Calculated properties

Crystal; Space group; System; Theory; Result
Nb3ReS4Se4; P3m1; +1% biaxial strain in the (0001) plane; PBE+D3(BJ); atomic volume 19.8 A^3/atom
indium gold sulfide (InAuS3); C2/c; +2.4% (100) biaxial strain; HSE06@PBE; calculated band gap Eg 1.28 eV